Computed values

With r2SCAN+rVV10, we obtain for La<sub>8</sub>As<sub>3</sub>Se<sub>5</sub> (R-3m) a ρλ product along the least favorable axis of 21.3 ×10⁻¹⁶ Ω m².